DFT results

## elementary step SiHBr<sub>2</sub>* + * → SiBr<sub>2</sub>* + H* on tetragonal MoSi<sub>2</sub>(112) with Si termination
rev-vdW-DF2 results
remark: not checked against measurements
reaction energy (each species adsorbed separately): -0.29 eV

## Cu [Fm-3m], decohesion between adjacent (310) planes, cleaved between atomic layers spaced 0.56 Å apart
PBEsol on rescaled r2SCAN geometries results
remark: not checked against measurements
relaxed work of separation (both faces together, in the 1×1 cell): 3.98 J/m²
rigid work of separation (both faces together, unrelaxed): 4.09 J/m²
peak traction (in rigid separation, estimated at r2SCAN's peak opening): 24.4 GPa

## lone titanium (Ti) atom on free-standing monolayer hexagonal BN with a single B vacancy whose 3 surrounding atoms are O-substituted, adsorption site, 71-atom periodic sheet
r2SCAN+rVV10 results
highest filled level relative to the vacuum (on the atom's side): -3.00 eV
lowest empty level relative to the vacuum (on the atom's side): -1.86 eV

## clean (100) surface of TiN, surface Ti atom (bonded to 5 N, and to C of the adsorbate; 0.1 Å below the adsorbate-free surface's top heavy atom) beside intact adsorbed GaEt3, coverage 0.86 × 10¹⁴ cm⁻²
r2SCAN ΔSCF on r2SCAN+rVV10 geometries results
remark: its lab check passed, but had no case like this; its calibration, in a metal, may not carry over
core-level Ti 2p3/2 binding energy (from the Fermi level, calibrated to one measured line): 454.80 eV